{"formula": "gas-phase dissociative electron attachment e⁻ + SiH3(SMe) → SiH3 + SMe⁻", "xc": "PBE0-D3(BJ)//ωB97X-D3(BJ)", "remark": "not checked against measurements", "reaction threshold energy from thermochemistry at 0 K [eV]": 1.78}